| Crystal | Case | Theory | Remark | Result |
|---|---|---|---|---|
| indium gallium oxide (amorphous, 3 In per 1 Ga) | In atom (bonded to 5 O at 2.10 to 2.18 Å), defect-free quenched configuration #4 | r²SCAN | such values missed their lab check, which had only other elements; a learned potential made the glass | ¹¹⁵In quadrupolar coupling constant C_Q 144 MHz; η (EFG) 0.45 |
| Mo/Cu(100) (single Mo adatom, 0.25 ML S) | - | GGA-PBEsol | not checked against measurements; the adatom is metastable, as it's lower once it enters or rearranges the surface; functionals disagree on its spin; the added element's arrangement is assumed | surface migration energy by the hopping mechanism, easiest direction 0.863 eV |